MgS4Zn3(010) slab in Pm, No. 6, top layer MgZnS2, then Zn2S2, from the bulk band edges | HSE06 | electron affinity (EA): 3.01 eV
Cu2CdSnTe2.5S1.5 in I-42m, No. 121, random alloy | r2SCAN+rVV10 | average first-neighbour Cu–Te interatomic distance: 2.58 Å | average first-neighbour Cu–S interatomic distance: 2.30 Å | average first-neighbour Cd–Te interatomic distance: 2.81 Å | average first-neighbour Cd–S interatomic distance: 2.58 Å | average first-neighbour Sn–Te interatomic distance: 2.77 Å | average first-neighbour Sn–S interatomic distance: 2.49 Å
MgNiO4Sn(101) slab in Imma, No. 74, top layer a half layer of Ni, then Mg, from the bulk band edges | r2SCAN+U | electron affinity (EA): 2.19 eV
zircon-type AsLuO4(100) slab, top layer O, then LuAsO2, from the bulk band edges | HSE06 | IP: 9.21 eV
kermesite (Sb2OS2) in P-1, self-trapped electron | r2SCAN+rVV10 (remark: no self-trapped carrier was found) | polaron binding energy: 0.00 eV
diamond (C), carbon interstitial complexed with substitutional beryllium | HSE06 (remark: Be_C–C_i(0) has rearranged away from the named sites) | total magnetization for charge state q = 0: 0 μ_B
AlN, hafnium dopant on an aluminum site complexed with a hafnium dopant on an aluminum site | HSE06 (remark: shallow levels aren't counted) | highest charge state in which the defect is stable: 2 e | min. stable charge state: -2 e
Hf3GeO8 in I-42m, interstitial Hf | r2SCAN with HSE06 band edges (remark: further charges may be stable) | number of unpaired electrons per defect of charge +4: 0.00 | number of unpaired electrons per defect of charge +3: 1 | number of unpaired electrons per defect of charge +2: 0.00 | number of unpaired electrons per defect of charge +1: 1 | number of unpaired electrons per defect of charge 0: 0.00
Cu2CdSnSe2S2 in Fmm2, Se vacancy, in the growth that favours it most | r2SCAN with HSE06 band edges (remark: further charges may be stable) | energy of formation for net charge 0 with the electron chemical potential at the VBM: 0.90 eV
Al2O3, Zn migration by the interstitial mechanism, θ-phase, charge +2 | HSE06 (remark: this method missed its lab check) | E_mig for diffusion along [0 1 0]: 1.00 eV
PSSe3Y in P-1, No. 2, hydrogen interstitial, in the growth that favours it most | r2SCAN+rVV10 with HSE06 band edges (remark: further charges may be stable) | formation energy ΔEf with the Fermi level at the center of the bandgap: 1.17 eV
Al4P6S18 in C2, No. 5, hydrogen interstitial | r2SCAN+rVV10 with HSE06 band edges | zero-phonon line for hole capture in charge state -1: 1.63 eV | structural relaxation energy after a defect of charge -1 captures a hole: 0.91 eV | photoluminescence peak energy for radiative recombination of a valence-band hole with the defect in charge state -1: 0.72 eV | luminescence band width at 300 K for capture of a hole by the defect with charge -1: 0.60 eV